Ga3W2Mo2Se11 (space group C2)
functional: r2SCAN+rVV10
density: 6.69 g/cm3
decomposition energy (negative if stable): 9 meV/atom
cohesive energy E_c: 4.43 eV/atom